DFT results

Q: What does r2SCAN+rVV10 give for Sn3Ag2Ni (#194)?
A: The net magnetic moment is 0.00 μB/atom.

Task: estimate the r2SCAN result for Sn2GeO6 (P321).
Answer: net magnetic moment 0.00 μB/atom